{"compound": "HfWO₅", "space_group": "Cmcm, orthorhombic", "method": "DFT (PBE)", "magnetic moment [Bohr magnetons per atom]": 0.00}